With ωB97M-V/C-PCM//B3LYP-D4, we obtain for Si–N bond cleavage by aqueous H<sub>2</sub>PO<sub>4</sub>⁻ in the silicon nitride cluster model Si(NH<sub>2</sub>)<sub>2</sub>F-N(SiH<sub>3</sub>)<sub>2</sub> (3 further explicit waters, etchant at 1 mol/L, associative path) (remark: this method missed its lab check; the change with temperature is unreliable; probably overstates the barrier, as another protonated group would leave first; ωB97M-V's Si-N barriers are far below those from measured etch rates) a log₁₀(k<sub>TST</sub>/s⁻¹) per bond (80 °C, [etchant] = 1 M) of 3.6 and a log₁₀(k<sub>TST</sub>/s⁻¹) per bond (160 °C, [etchant] = 1 M) of 5.3.

With LC-ωPBE-D3(BJ)/SMD//B3LYP-D4, we obtain for the aqueous cleavage of the Si-H bond of SiH-H on an edge of a ten-atom cage cut from silicon and capped with H, as on a (100) face (a cluster model of silicon) by OH⁻ with N(CH3)4⁺ (3 further explicit waters, etchant at 1 mol/L, its parts already together, associative path) (remark: this method missed its lab check; the change with temperature is unreliable; B3LYP-D4 and ωB97M-V disagree, so the saddle may be misplaced) a log10 k (Eyring, per bond, k in s⁻¹, 80 °C, 1 M preassociated etchant) of 2.7.

Calculations on the aqueous cleavage of the Ta-O bond of TaO(OH)2-OTaO(OH)2 (a cluster model of Ta2O5) by two HF (3 further explicit waters, etchant at 1 mol/L, its parts already together, a path on which the metal first binds the new group) with ωB97M-V/SMD//B3LYP-D4 (remark: this method missed its lab check; the change with temperature is unreliable; rough, as its top isn't a saddle; the metal has fewer neighbors than in many solids, so may react far more easily than its film; the metal may hold too few waters; ωB97M-V's barriers on metals are below measured ones; forms with a further bridge, which can be much lower, were left out) yield a log10 k (Eyring, per bond, k in s⁻¹, 80 °C, 1 M preassociated etchant) of 2.5.

Calculations on water-induced Si–O bond scission in aqueous Si(OH)<sub>3</sub>-OSi(OSiH<sub>3</sub>)<sub>3</sub> (a molecular model of SiO<sub>2</sub>) (3 further explicit waters, in pure water, associative path) with r2SCAN-D4/SMD//B3LYP-D4 (remark: this method missed its lab check; the change with temperature is unreliable) yield a log10 of the reaction rate per bond in 1/s from the Eyring equation for pure water at 80 °C of 0.7 and a log10 of the reaction rate per bond in 1/s from the Eyring equation for pure water at 160 °C of 1.2.

With PBE0-D3(BJ)/SMD//B3LYP-D4, we obtain for aqueous Si-Ge scission with F⁻ as the etching species (SiH<sub>2</sub>(OH)-GeH<sub>3</sub> cluster for SiGe) (3 further explicit waters, etchant at 1 mol/L, associative path) (remark: this method missed its lab check; the change with temperature is unreliable; rough, as its top isn't a saddle; ωB97M-V's barriers for Ge and SiGe are far above those from measured etch rates) a log₁₀(k<sub>TST</sub>/s⁻¹) per bond (80 °C, [etchant] = 1 M) of 5.8.

With LC-ωPBE-D3(BJ)/SMD//B3LYP-D4, we obtain for HF<sub>2</sub>⁻-induced splitting of Ti(OH)<sub>3</sub>-OTi(OH)<sub>3</sub> (TiO<sub>2</sub> model cluster) at its Ti–O bond under aqueous conditions (2 further explicit waters, etchant at 1 mol/L, a path on which the metal first binds the new group) (remark: this method missed its lab check; the change with temperature is unreliable; the metal has fewer neighbors than in many solids, so may react far more easily than its film; the metal may hold too few waters; ωB97M-V's barriers on metals are below measured ones; forms with a further bridge, which can be much lower, were left out) a log₁₀(k<sub>TST</sub>/s⁻¹) per bond (80 °C, [etchant] = 1 M) of 6.5.

With r2SCAN-D4/SMD//B3LYP-D4, we obtain for the aqueous-phase hydrolysis of the Al-As linkage by H<sub>3</sub>O⁺ in the Al(OH)<sub>2</sub>(H<sub>2</sub>O)-AsH<sub>2</sub> cluster representing AlAs (3 further explicit waters, etchant at 1 mol/L, hydrolysis) (remark: this method missed its lab check; the change with temperature is unreliable; the metal has fewer neighbors than in many solids, so may react far more easily than its film; the metal may hold too few waters; ωB97M-V's barriers on metals are below measured ones) a log₁₀(k<sub>TST</sub>/s⁻¹) per bond (80 °C, [etchant] = 1 M) of 5.9 and a log₁₀(k<sub>TST</sub>/s⁻¹) per bond (160 °C, [etchant] = 1 M) of 6.2.

Calculations on the aqueous cleavage of the Si-Br bond of SiH2(SiH3)-Br (a cluster model of silicon after a halogen's etch) by HF (3 further explicit waters, etchant at 1 mol/L, associative path) with PBE0-D3(BJ)/SMD//B3LYP-D4 (remark: this method missed its lab check; the change with temperature is unreliable; rough, as its top isn't a saddle) yield a log₁₀(k<sub>TST</sub>/s⁻¹) per bond (80 °C, [etchant] = 1 M) of 7.0.

With r2SCAN-D4/SMD//B3LYP-D4, we obtain for the aqueous cleavage of the Si-Si bond of SiF3-SiH(SiH3)2 (a cluster model of silicon) by OH⁻ (3 further explicit waters, etchant at 1 mol/L, associative path) (remark: this method missed its lab check; the change with temperature is unreliable) a log₁₀(k<sub>TST</sub>/s⁻¹) per bond (80 °C, [etchant] = 1 M) of 5.5.

With r2SCAN-D4/SMD//B3LYP-D4, we obtain for the aqueous cleavage of the Si-As bond of SiF3-AsH2 (a cluster model of arsenic-doped silicon) by F⁻ (3 further explicit waters, etchant at 1 mol/L, associative path) (remark: this method missed its lab check; the change with temperature is unreliable) a log₁₀(k<sub>TST</sub>/s⁻¹) per bond (80 °C, [etchant] = 1 M) of 6.6.

Calculations on the aqueous cleavage of the Si-N bond of SiH(OH)2-NHSiH3 (a cluster model of silicon nitride) by OH⁻ with N(CH3)4⁺ (3 further explicit waters, etchant at 1 mol/L, its parts already together, associative path) with PBE0-D3(BJ)/SMD//B3LYP-D4 (remark: this method missed its lab check; the change with temperature is unreliable; ωB97M-V's Si-N barriers are far below those from measured etch rates) yield a log10 k (Eyring, per bond, k in s⁻¹, 80 °C, 1 M preassociated etchant) of 3.8.

Calculations on the aqueous oxidation of the Si-H bond of Si(SiH3)2F-H (a cluster model of silicon) by H2O2 with NH3 (3 further explicit waters, etchant at 1 mol/L, its parts already together, multistep oxidation) with r2SCAN-D4/SMD//B3LYP-D4 (remark: this method missed its lab check; the change with temperature is unreliable) yield a log10 k (Eyring, per bond, k in s⁻¹, 80 °C, 1 M preassociated etchant) of 6.6.

With PBE0-D3(BJ)/SMD//B3LYP-D4, we obtain for Si–N bond scission by aqueous HF/H<sub>3</sub>PO<sub>4</sub> in the SiN_x model cluster Si(NHSiH<sub>3</sub>)(NH<sub>2</sub>)<sub>2</sub>-NH<sub>2</sub> (3 further explicit waters, etchant at 1 mol/L, its parts already together, associative path) (remark: this method missed its lab check; the change with temperature is unreliable; ωB97M-V's Si-N barriers are far below those from measured etch rates) a log10 k (Eyring, per bond, k in s⁻¹, 80 °C, 1 M preassociated etchant) of 0.8 and a log10 k (Eyring, per bond, k in s⁻¹, 160 °C, 1 M preassociated etchant) of 3.1.

With PBE0-D3(BJ)/SMD//B3LYP-D4, we obtain for the rupture of the Hf–O linkage of Hf(OSiH<sub>3</sub>)<sub>2</sub>(OH)–OSiH<sub>3</sub> (a molecular model of hafnium silicate) on reaction with H<sub>3</sub>PO<sub>4</sub> in water (3 further explicit waters, etchant at 1 mol/L, a path on which the metal first binds the new group) (remark: this method missed its lab check; the change with temperature is unreliable; the metal has fewer neighbors than in many solids, so may react far more easily than its film; the metal may hold too few waters; ωB97M-V's barriers on metals are below measured ones; forms with a further bridge, which can be much lower, were left out) a log₁₀(k<sub>TST</sub>/s⁻¹) per bond (80 °C, [etchant] = 1 M) of 3.7 and a log₁₀(k<sub>TST</sub>/s⁻¹) per bond (160 °C, [etchant] = 1 M) of 5.3.

Calculations on the aqueous oxidation of the Si-As bond of SiH2(OH)-AsH2 (a cluster model of arsenic-doped silicon) by peracetic acid with HF (3 further explicit waters, etchant at 1 mol/L, its parts already together, multistep oxidation) with PBE0-D3(BJ)/SMD//B3LYP-D4 (remark: this method missed its lab check; the change with temperature is unreliable) yield a log10 k (Eyring, per bond, k in s⁻¹, 80 °C, 1 M preassociated etchant) of 0.7.

With r2SCAN-D4/SMD//B3LYP-D4, we obtain for the aqueous cleavage of the Si-O bond of Si(OH)3-OB(OH)3⁻ (a cluster model of borosilicate glass) by HO2⁻ (keeping its O-O bond) (3 further explicit waters, etchant at 1 mol/L, associative path) (remark: this method missed its lab check; the change with temperature is unreliable; continuum solvation is poor at so high a charge) a log₁₀(k<sub>TST</sub>/s⁻¹) per bond (80 °C, [etchant] = 1 M) of 3.4.

Calculations on the aqueous cleavage of the Si-N bond of SiF3-NHBH2 (a cluster model of SiBN) by F⁻ (3 further explicit waters, etchant at 1 mol/L, associative path) with PBE0-D3(BJ)/SMD//B3LYP-D4 (remark: this method missed its lab check; the change with temperature is unreliable; ωB97M-V's Si-N barriers are far below those from measured etch rates) yield a log₁₀(k<sub>TST</sub>/s⁻¹) per bond (80 °C, [etchant] = 1 M) of 2.0.

With r2SCAN-D4/SMD//B3LYP-D4, we obtain for H<sub>3</sub>PO<sub>4</sub>-assisted hydrolysis of the Si–O bond in the silicon oxynitride cluster model Si(NH<sub>2</sub>)(OH)<sub>2</sub>-OSiH<sub>3</sub> in aqueous solution (3 further explicit waters, etchant at 1 mol/L, associative path) (remark: this method missed its lab check; the change with temperature is unreliable; probably overstates the barrier, as another protonated group would leave first; rough, as its top isn't a saddle) a log₁₀(k<sub>TST</sub>/s⁻¹) per bond (80 °C, [etchant] = 1 M) of 5.4 and a log₁₀(k<sub>TST</sub>/s⁻¹) per bond (160 °C, [etchant] = 1 M) of 6.7.

With LC-ωPBE-D3(BJ)/SMD//B3LYP-D4, we obtain for the aqueous oxidation of the Ge-Ge bond of GeH(OH)2-GeH3 (a cluster model of germanium) by H2O2 with NH3 (3 further explicit waters, etchant at 1 mol/L, its parts already together, multistep oxidation) (remark: this method missed its lab check; the change with temperature is unreliable; ωB97M-V's barriers for Ge and SiGe are far above those from measured etch rates) a log10 k (Eyring, per bond, k in s⁻¹, 80 °C, 1 M preassociated etchant) of -9.0.

With PBE0-D3(BJ)/SMD//B3LYP-D4, we obtain for H<sub>3</sub>O⁺-mediated Si–O bond hydrolysis in Si(CH<sub>3</sub>)(OH)<sub>2</sub>–OH (low-k SiCOH cluster model) in aqueous solution (3 further explicit waters, etchant at 1 mol/L, associative path) (remark: this method missed its lab check; the change with temperature is unreliable; probably too high, as the hydronium must stay beside the bond) a log₁₀(k<sub>TST</sub>/s⁻¹) per bond (80 °C, [etchant] = 1 M) of -0.7 and a log₁₀(k<sub>TST</sub>/s⁻¹) per bond (160 °C, [etchant] = 1 M) of 0.0.

Calculations on Ge-Si bond breaking by HF(aq) plus H<sub>3</sub>O⁺(aq) in SiGe modeled as a GeH(SiH<sub>3</sub>)<sub>2</sub>-SiH<sub>3</sub> cluster (3 further explicit waters, etchant at 1 mol/L, its parts already together, dissociative path) with r2SCAN-D4/SMD//B3LYP-D4 (remark: this method missed its lab check; the change with temperature is unreliable; ωB97M-V's barriers for Ge and SiGe are far above those from measured etch rates) yield a log10 k (Eyring, per bond, k in s⁻¹, 80 °C, 1 M preassociated etchant) of -15.2.

Calculations on reaction of aqueous HF<sub>2</sub>⁻ with Sn(OH)<sub>3</sub>–OGa(OH)<sub>2</sub>(H<sub>2</sub>O) breaking the Sn–O bond (cluster model of an oxide of In, Ga, Zn or Sn, e.g. IGZO or ITO) (3 further explicit waters, etchant at 1 mol/L, a path on which the metal first binds the new group) with PBE0-D3(BJ)/SMD//B3LYP-D4 (remark: this method missed its lab check; the change with temperature is unreliable; the metal has fewer neighbors than in many solids, so may react far more easily than its film; the metal may hold too few waters; ωB97M-V's barriers on metals are below measured ones; forms with a further bridge, which can be much lower, were left out) yield a log₁₀(k<sub>TST</sub>/s⁻¹) per bond (80 °C, [etchant] = 1 M) of 7.9.

Calculations on the aqueous cleavage of the Si-N bond of SiCl(OH)2-NHSiH3 (a cluster model of nitride with leftover Cl) by H3PO4 with H3O⁺ (3 further explicit waters, etchant at 1 mol/L, its parts already together, associative path) with ωB97M-V/C-PCM//B3LYP-D4 (remark: this method missed its lab check; the change with temperature is unreliable; ωB97M-V's Si-N barriers are far below those from measured etch rates) yield a log10 k (Eyring, per bond, k in s⁻¹, 80 °C, 1 M preassociated etchant) of 5.2 and a log10 k (Eyring, per bond, k in s⁻¹, 160 °C, 1 M preassociated etchant) of 4.6.

With ωB97M-V/C-PCM//B3LYP-D4, we obtain for Si–N bond cleavage by aqueous H<sub>2</sub>PO<sub>4</sub>⁻ in the silicon nitride cluster model Si(NH<sub>2</sub>)(OH)<sub>2</sub>-N(SiH<sub>3</sub>)<sub>2</sub> (3 further explicit waters, etchant at 1 mol/L, associative path) (remark: this method missed its lab check; the change with temperature is unreliable; probably overstates the barrier, as another protonated group would leave first; ωB97M-V's Si-N barriers are far below those from measured etch rates) a log₁₀(k<sub>TST</sub>/s⁻¹) per bond (80 °C, [etchant] = 1 M) of 5.9 and a log₁₀(k<sub>TST</sub>/s⁻¹) per bond (160 °C, [etchant] = 1 M) of 5.2.